First-principles data

r2SCAN predicts that IrAl(110) / TaN(0001) (WC type, Ta-terminated) coincidence interface containing interstitial F (most stable interstitial configuration, interfacial area of 1.14 nm² per solute, 9:16 surface-cell matching, rotated 5.9°, strains of -0.4% and -4.2% applied to TaN) (remark: not checked against measurements; an idealized interface, with no sites tried inside the TaN) has an energy of the segregated solute minus that of the solute at an interstitial site in bulk IrAl of -2.90 eV.